Simulation summary

* Ca3MgSn [Cmcm]: DFT-r2SCAN states at Fermi level with spin-orbit coupling 0.45 per eV per atom
* Ca2HfTiAs4 [P2/m]: DFT-r2SCAN states at Fermi level with spin-orbit coupling 0.16 per eV per atom
* Ti5GaSn3 [P63/mcm]: DFT-r2SCAN states at Fermi level with spin-orbit coupling 0.68 per eV per atom
* V4WPt5 [P4/mmm]: DFT-r2SCAN states at Fermi level with spin-orbit coupling 0.76 per eV per atom, cohesive energy with spin-orbit coupling 5.73 eV/atom